First-principles data

With HSEsol, we obtain for silicon a calculated bandgap of 1.10 eV. As measured, it has a band gap of 1.11 eV (300 K).